Simulation summary

Calculations on the silicon-nitrogen pair (Si(La)–N(O)) in hexagonal lanthanum oxide (space group P-3m1, no. 164) (charge -1, spin 1/2, on the O site with 4 La at a mean 2.39 Å, about C1 symmetry, nucleus: La with 7 O at 2.32 to 2.74 Å, 6.71 Å from the atom with the most spin) with HSE06 (remark: this charge is never the stable one; the cell is far too small for this state; the isotropic part lacks core polarization) yield a principal ¹³⁹La hyperfine value (smallest in size) of 22.6 MHz, a principal ¹³⁹La hyperfine value (middle in size) of 23.6 MHz and a principal ¹³⁹La hyperfine value (largest in size) of 24.0 MHz.